Simulation summary

Compound & Symmetry & Method & Theoretical min. direct gap minus E$_g$ (TASK mGGA) [eV] \\
\hline
GaAs$_5$ & Pbam & TASK & 0.28 \\
InO(NO$_3$) & P2/c & TASK & 0.15 \\
GaSiS & R$\bar{3}$m & TASK & 0.01 \\
LiSiB6 & Cmce & TASK & 0.63 \\
AgTaO$_3$ & R$\bar{3}$c & TASK & 0.08 \\
PdSnS$_4$ & R$\bar{3}$m & TASK & 0.20 \\
Ca$_2$ZnAs$_2$ & Cmc2$_1$ & TASK & 0.14 \\
K$_6$NaMg$_7$H$_8$F$_{13}$ & P4mm & TASK & 0.79 \\